Crystal, Symmetry, Theory, Remark, Result
ScAl2Ga2N5, R3m, mBEEF, doubtful, CBM effective mass 0.28 m₀
Mg4Al, Immm, SevenNet-l3i5 (machine-learned potential), -, bulk modulus B0 41 GPa